compound; space group; system; functional; result
Fe1 Ge1 Mg2 Rh4; #123; neutral Rh-on-Mg antisite (site 2 of 2), 32-site supercell; r2SCAN+rVV10; "electronic density of states near the Fermi level (within about 0.4 eV) 0.336 states/eV per atom; spin polarization P close to the Fermi level -15.05 %; net spin magnetic moment per cell 20.48 μB; largest local spin magnetic moment μ_spin 3.550 μB"
Ba1 Pt1 Sn3; #107; -; r2SCAN+rVV10+SOC; electronic density of states near the Fermi level (within about 0.4 eV) 0.309 states/eV per atom